Task: estimate the DFT (r2SCAN) result for Sn₂Si₃Ge [Cm].
Answer: me* 0.22 m0

Task: estimate the HSE06@PBE result for the (112̄0) SnSi₂ surface [P3m1] (8.2 Å film with H-terminated surfaces).
Answer: computed minimum vertical band gap 1.770 eV

Q: What does SevenNet-l3i5 (machine-learned potential) give for V2CrFe [P4/mmm] (remark: without LO-TO splitting)?
A: The highest phonon wavenumber at q = 0 (without LO–TO splitting) is 256 1/cm.

Q: What does HSE06@PBE give for the (100) SiGe surface [Pmma] (15.8 Å film with H-terminated surfaces)?
A: The valence band maximum below the vacuum level is 4.8 eV.

Q: What does DFT (LDA) give for the neutral Liᵢ defect in MnMoO₄ [P2/c] (24-atom supercell, elemental reference states) (remark: not the ground state)?
A: The ΔEf is -1.9 eV.

Q: What does PET-OMAD-S (machine-learned potential) give for B12P6As3BiSb2 [Pm]?
A: The polycrystalline transverse sound velocity is 4.423 km/s and the Debye temperature ΘD from the average sound velocity is 610.0 K.

Q: What does r2SCAN+rVV10 give for the neutral Nᵢ defect in MnS [I4̄m2] (Mn-rich limit, 32-atom supercell) (remark: doubtful: it includes the strain energy of another functional's geometry)?
A: The ΔEf is 1.8 eV.

Q: What does DFT (r2SCAN) give for BaCaZrTiO₆ [F4̄3m] (remark: doubtful: the cell and its end members may not have kept one structure)?
A: The energy relative to the composition-weighted average of Ba₂ZrTiO₆ and Ca₂ZrTiO₆ in their Fm3̄m forms is 11.91 meV/atom.

Q: What does DFT-PBE give for the (110) surface of rock-salt PbSe [Fm-3m] (8.7 Å film)?
A: The valence band maximum below the vacuum level is 4.5 eV.

Task: estimate the DFT (r2SCAN) result for Pb2SO5 [C2/m].
Answer: computed energy gap 3.6 eV

Task: estimate the DFT-PBEsol result for the neutral V_O defect (site 6 of 6) in Zn₃In₂O₆ [R3m] (33-atom supercell, elemental reference states).
Answer: ΔEf 4.1 eV

Q: What does DFT (LDA) give for V substituting for Ti in Pb2ZrTiO6 [P4mm] (1 in 4)?
A: The net spin magnetisation per cell is 1 Bohr magnetons and the maximum site-projected spin moment is 0.951 Bohr magnetons.

Q: What does DFT-PBE give for the neutral V_In defect in AgInTe₂ [R3m] (periodic cell with 28 atoms)?
A: The DOS near EF (about ±0.4 eV) is 0.353 states/eV per atom.

Task: estimate the DFT-PBE result for CuPt-ordered InGaSb2 [R3m].
Answer: lattice constant a 4.545 Å, length of lattice vector c 22.31 Å, volumetric mass density 5.342 g/cm3, average nearest-neighbor distance ⟨dNN⟩ 2.740 Å and smallest interatomic separation 2.692 Å

Task: estimate the DFT (LDA) result for the (112̄0) SnGe surface [P3m1] (6.5 Å film with H-terminated surfaces).
Answer: computed energy gap 0.8 eV

Q: What does DFT-PBE give for the (001) surface of Fe4Ni [I4/mmm] (21.3 Å film)?
A: The surface energy γ is 2.4 J m-2.